DFT results

When a capacitor at V = 0 (film: wurtzite Al0.67Sc0.33N (0001), both electrodes: TiN (111) with Ti termination) (8 cation planes thick, ordered alloy with zigzag chains of the rarer cation, rock-salt TiN strained to fit the film, single domain, with 1/3 O added for each outermost cation at its top interface, polarized away from the top interface) is calculated with r2SCAN+rVV10 (remark: not checked against measurements; the electrode is strained by up to 5.6%; an interface reacted), the mid-film strain along the film normal, referenced to bulk with identical in-plane lattice constants is 1.4 %.